Computed values

rhombohedral InGaNSb [R3m, No. 160] by PBEsol (remark: without LO-TO splitting) → top zone-centre optical mode 539 1/cm
rhombohedral MgPbSSe (11-20) [R3m, No. 160], 6.1 Å thick by PBE → mean nearest-neighbour distance 2.587 Å, geometric slab thickness excluding atomic radii 4.296 Å, minimum nearest-neighbour distance 2.381 Å
Ti4Al2CN [P-3m1], (10-10) surface, 7.9 Å film by PBE → surface energy σ 2.50 J m-2
monoclinic palladium tantalum niobium sulfide (PdTaNbS6) [Cm, No. 8] by PBE+D3(BJ) → average volume per atom 18.5 Å³/atom
alpha-cristobalite-like CO2 by PBE → cell length a 4.076 Å, length of lattice vector c 5.645 Å
TiO2(B) [C2/m] by HSE06 → calculated energy gap 4.28 eV [experiment: band gap = 3.0 eV (TiO2 (B), n-type)]
orthorhombic vanadium ruthenium cobalt silicide (V2RuCoSi2) [Pmn21, No. 31], (100)-oriented surface, 7.4 Å thick by PBE → mean nearest-neighbour distance 2.307 Å, geometric slab thickness excluding atomic radii 6.300 Å, minimum nearest-neighbour distance 2.192 Å
trigonal GePbCSn (11-20) [P3m1, No. 156], 8.1 Å thick by LDA (remark: doubtful: it includes the strain energy of another functional's geometry) → surface energy σ 0.62 J m-2
trigonal gallium aluminum indium nitride (Ga3Al2InN6) [P31m, No. 157] by SevenNet-0+D3(BJ) (machine-learned potential) → longitudinal sound velocity vl (polycrystalline) 7.446 km/s, transverse sound velocity vt of the polycrystalline aggregate 4.055 km/s, Debye temperature ΘD from the average sound velocity 593.4 K
monoclinic W2S3Se [Pm, No. 6], 2D slab, 1 ML by HSE06@PBE (remark: doubtful) → IP 5.92 eV
rhombohedral Zn2HfGeO6 [R3, No. 146] by PBEsol → E_form -2.18 eV/atom
rhombohedral ZnSiN2 [R3m, No. 160], neutral Zn_{N} (next to 3 Si and 1 Zn), 28 atoms per supercell by PBEsol → average outward displacement of the defect's nearest neighbors 0.271 Å, largest displacement magnitude among host-lattice atoms 0.413 Å
L10 FeNi (110), 7.0 Å thick by PBE → DOS near EF (about ±0.2 eV) 1.058 states/eV per atom, near-EF spin polarization -67.47 %, largest single-site spin moment (m_max) 2.953 μB
2H-SiC, neutral v_{Si}, 48 atoms per supercell by PBE → cell spin magnetic moment 2 μB, largest single-site spin moment (m_max) 0.243 μB
monoclinic SnGe2O6 (001) [C2/c, No. 15], 5.3 Å thick by PBEsol → conduction band minimum below the vacuum level 5.62 eV
monoclinic Cs2Mg2BrCl2I3 [Pm, No. 6] by r²SCAN (remark: doubtful: it includes the strain energy of another functional's geometry) → E_mix (ref. Cs2Mg2Br3I3 and Cs2Mg2Cl3I3, both Pm) -3.004 meV/atom
trigonal scandium aluminum nitride (ScAlN2) [P3m1, No. 156], neutral Sc_{Al}, 36-site supercell, all Δμ = 0 relative to the elemental phases by PBEsol → formation enthalpy -1.01 eV
hexagonal tantalum molybdenum selenide (TaMoSe4) [P-6m2, No. 187] by vdW-DF-C09 → DOS near EF (about ±0.4 eV) 0.365 states/eV per atom
rhombohedral TaNbCN (11-20) [R3m, No. 160], 6.3 Å thick by PBE → DOS near EF (about ±0.2 eV) 0.555 states/eV per atom
wurtzite AlN (11-20) [P63mc, No. 186], 7.8 Å thick by HSE06@PBE → conduction band minimum below the vacuum level 2.62 eV [experiment: AlN (wurtzite, P63mc): electron affinity = 1.9 eV (298 K)]
1T-SnSe2, 2D slab, N = 3 layers by MACE-MPA-0+D3(BJ) (machine-learned potential) → cleavage energy 0.39 J m-2
hexagonal tantalum niobium carbide (TaNbC2) [P-6m2, No. 187], B_{C} (next to 6 Ta), site fraction 1/16 by PBE → energy of substitution 0.40 eV
tetragonal Nb [I4/mmm, No. 139], neutral v_{Nb}, biaxially strained by +1.5% in the (001) plane, supercell of 32 atoms, pure-element chemical potentials by PBEsol → formation enthalpy 2.83 eV [experiment: Nb (bcc, Im-3m): vacancy formation energy = 2.65 eV]
rhombohedral magnesium zinc telluride (MgZn4Te5) [R3m, No. 160], (11-20)-oriented surface, 4.4 Å thick by RPBE (remark: doubtful: it includes the strain energy of another functional's geometry) → surface energy σ 0.15 J m-2